Simulation summary

Within DFT (PBEsol), Zn₅CaTe₆ (P3̄1m, No. 162) (remark: doubtful: the cell and its end members may not have kept one structure) is found to have a formation energy referenced to the P63/mmc phases of CaTe and ZnTe of 44.78 meV per atom.